DFT results

With PBEsol, we obtain for Co<sub>2</sub>NiCu<sub>5</sub> (I4/mmm) an enthalpy of mixing ΔH<sub>mix</sub> from the Pm-3m end members Ni<sub>3</sub>Co and Cu<sub>3</sub>Co of 17.05 meV atom⁻¹, an isotropic Poisson ratio (VRH) of 0.347, an aggregate compressional wave velocity V<sub>P</sub> of 5.392 km/s, a polycrystalline shear wave velocity of 2.612 km/s and an elastic-constant Debye temperature T<sub>D</sub> of 393.0 K.